Simulation summary

FeO (space group #139), lattice fixed to that of FeN
functional: LDA+U
net spin moment: 0.00 μ_B/atom

DyAuPd4 (space group F-43m)
functional: rev-vdW-DF2+U+SOC
net spin moment: 0.83 μ_B/atom

Fe3Pt12Al (space group #123), +1.5% biaxial strain parallel to (001)
functional: PBEsol
net spin moment: 0.29 μ_B/atom

alpha-Sr2VO4
functional: TPSS
net spin moment: 0.13 μ_B/atom